Simulation summary

Q: What does hybrid DFT (HSE06) give for Ta2Ti2GeSi (P4mm)?
A: The frequency of the lowest Γ-point optical mode (negative values denote imaginary frequencies) is 56.90 cm-1.